Formula; Space group; Case; Method; Remark; Result
trigonal F₆KNaTi; P312, no. 149; +3% biaxial strain in the (10-10) plane, other dimensions held; HSE06 hybrid DFT; -; calculated minimum direct energy gap 7.270 eV
AlN; F-43m; -1.5% biaxial strain in the (001) plane; DFT (PBEsol); -; "energy relative to the unstrained structure 4.280 meV/atom; half-trace of the in-plane stress tensor (compression negative) -4.375 GPa"
monoclinic CsKLi₂O₂; Cm, no. 8; on the lattice of CsKIn2O2; HSE06 hybrid DFT; -; calculated minimum direct energy gap 2.228 eV
tetragonal Al₂As₅GaIn₂; I4̄m2, no. 119; -; evGW@r2SCAN; -; calculated minimum direct energy gap 1.559 eV
monoclinic Na₂S₂Se₂SiZn; C2, no. 5; -; r2SCAN meta-GGA; -; ΔH_f -1.0 eV atom⁻¹
tetragonal Cl₈HfTh; I4̄m2, no. 119; +0.5% biaxial strain in the (110) plane; DFT (PBEsol); without LO-TO splitting; highest phonon wavenumber at q = 0 (without LO–TO splitting) 344 cm-1
monoclinic Al₂Ga₂S₅Se; C2, no. 5; -; r2SCAN meta-GGA; -; ΔH_f -0.9 eV atom⁻¹
rhombohedral Co₄Cr₃Zn; R3̄m, no. 166; -; r2SCAN+rVV10; -; volume per atom 11 A^3/atom
tetragonal Cd₄SrY; I4̄m2, no. 119; -; DFT-LDA; -; near-Fermi-level density of states (DOS, window half-width ≈ 0.2 eV) 0.771 states/eV per atom
tetragonal Si₈TiW₃; P4/mmm, no. 123; -; r2SCAN meta-GGA; -; "ρ_ab (phonon-limited, 300 K) 14.57 uOhm cm; 300 K lattice-scattering resistivity along c 122.1 uOhm cm; electron-phonon coupling parameter 0.250; electronic mean free path ℓ at 300 K 16.65 nm"
rhombohedral AlBiO₃; -; +2.4% biaxial strain in the (11-20) plane; r2SCAN+D3(BJ)-ATM; -; "energy relative to the unstrained structure 10.69 meV/atom; half-trace of the in-plane stress tensor (compression negative) 6.151 GPa"
tetragonal CaMoSe₄; I4₁/a, no. 88; -; WC; doubtful: it includes the strain energy of another functional's geometry; ΔH_f -0.6 eV atom⁻¹